[ωB97X-D3(BJ)] gaseous Sc(SiH3)Cl2⁻, doublet, anion of: dichloro(silyl)scandium: Sc–Si separation = 2.800 Å, scandium–chlorine distance (centre to ligand) = 2.395 Å, Cl–Sc–Cl valence angle = 124 °, chlorine–scandium–silicon angle = 118 °
[ωB97X-D3(BJ)] gas-phase silylation Sc(MeCp)3 + SiH4 → Sc(MeCp)2(SiH3) + MeCpH, MeCpH: 1-methylcyclopentadiene: length of the newly formed Sc–Si bond in the first product = 2.70 Å, Mayer bond order (MBO) of the newly formed Sc–Si bond in the first product = 0.85, Hirshfeld charge of Sc in the first product = 0.37 e, r(H–C) for the bond formed in the second product = 1.11 Å, Mayer bond order of the new H-C bond in the second product = 0.92